Computed values

1. SrEuMnO4 in I4mm: r2SCAN (remark: the magnetic order is undecided) largest local moment 6.36 μB, saturation magnetization 0.40 T, magnitude of the spin polarization at the Fermi level 88 %, lowest energy among non-FM spin configurations, referenced to FM -10 meV per magnetic atom
2. β-DyAl3, (0001) facet: PBEsol specific surface energy 1.45 J m-2
3. Zn2GaPN4 in Pmn21: HSE06 calculated minimum direct band gap 3.70 eV
4. Ge1 Ti1 in Cmcm: r²SCAN+rVV10 formation energy per atom -0.65 eV per atom
5. Pa3 Sb4 in I-43d: r²SCAN+rVV10 V/N 27.4 Å³/atom
6. Hf3 Ni5 in Cmcm, (110) facet, non-spin-polarized: r2SCAN specific surface energy 2.12 J m-2
7. Pb5Ta3O12F in P63/m: r2SCAN V/N 17.4 Å³/atom
8. In4Te3 in Pnnm: r²SCAN+rVV10 net magnetic moment μ 0.00 μ_B/atom
9. Bi2 In3 S7 in Cmc2_1: r²SCAN+rVV10 incompressibility 60 GPa
10. sulvanite Cu3NbS4 in P-43m: HSE06+D3 calculated band-gap energy 2.64 eV
11. monoclinic GaAlO3 in C2/m: r2SCAN formation energy per atom -2.70 eV per atom
12. Au1 Ti6 Zn1 in Pm-3: r2SCAN modulus of elasticity in shear 68 GPa, E-modulus 174 GPa
13. Al3 Ir2 in Immm, (110) facet: r2SCAN E_vac − E_F 4.84 eV
14. Sb1 Zr2 in I4/mmm: r2SCAN V/N 22.7 Å³/atom
15. manganese monogermanide in P4/mmm: r2SCAN lowest energy change on exchanging the positions of two dissimilar atoms 0.83 eV
16. Ba4 In2 Se5 Te2 in P4/mbm: r²SCAN+rVV10 formation energy per atom -1.72 eV per atom